crystal	space group	system	functional	result
In₃Sb₂	P-3m1	-	SCAN	calculated energy gap 0.00 eV
B₃N₂P	C222	under 6 GPa pressure	DFT-r2SCAN	cell volume per atom 7.6 Å³/atom